Calculated properties

According to r2SCAN+rVV10, Sc2SiSe5 (P-1) has a computed band gap of 1.48 eV.
At the DFT-r2SCAN level, Yb2MoN4 (Fd-3m) shows an atomic volume of 13.6 Å³ per atom.
According to DFT-r2SCAN, Ta3Nb2Fe7 (P-3m1) has a computed band gap of 0.00 eV.
At the DFT-r2SCAN level, Al3C2 (R-3m) shows an E_f of -0.18 eV/atom.
At the DFT-r2SCAN level, Ba2SrFeN3 (P-1) shows a density ρ of 5.08 g/cm3, a ΔE vs. competing phases of 12 meV/atom and a cohesive energy E_c of 4.31 eV/atom.
According to r2SCAN+rVV10, YNbF6 (P21/m) has a computed band gap of 1.12 eV.
At the r2SCAN+rVV10 level, Ag2Ta2Se5 (P21/c) shows a maximum local magnetic moment of 0.33 μB, a saturation magnetic polarisation J_s of 0.00 T, a magnitude of the spin polarization at the Fermi level of 0.00 % and a min(E_non-FM) − E_FM of -10 meV per magnetic atom.
According to r2SCAN+rVV10, SnGeO (Cmcm) has an atomic volume of 18.7 Å³ per atom.
According to DFT-r2SCAN, ScCo2Pt (P4mm) (remark: the magnetic order is undecided) has a net magnetization of 0.89 μ_B/atom.
At the DFT-r2SCAN level, ZnGa2ZrN4 (P3m1) (no spin) shows an atomic volume of 11.5 Å³ per atom.
At the r2SCAN+rVV10 level, AgCu2AsS4(110) surface (Pmn21) shows a surface formation energy of 0.38 J/m2.
At the DFT-r2SCAN level, Ti6Mn23 (Fm-3m) shows a shear modulus of 70 GPa and a Young's modulus of 161 GPa.
At the r2SCAN+rVV10 level, PtSeO5 (P3) shows a computed band gap of 1.46 eV.
According to DFT-r2SCAN, TiMnH (P4/nmm) has a shear modulus of 67 GPa and a Young's modulus of 166 GPa.
At the DFT-r2SCAN level, MnNi2Al3 (P-3m1) shows an atomic volume of 12.6 Å³ per atom.
At the DFT-r2SCAN level, Ti2Ga2N (P-6m2) shows a density ρ of 5.86 g/cm3, a ΔE vs. competing phases of 70 meV/atom, a cohesive energy E_c of 4.98 eV/atom and a N(E_F) of 0.41 per eV per atom.